{"formula": "MgZn3SeTe3", "sg": "#25", "case": "neutral interstitial Mg, 32-atom cell, from the pure elements", "xc": "PBEsol", "defect formation enthalpy ΔHf [eV]": 0.97}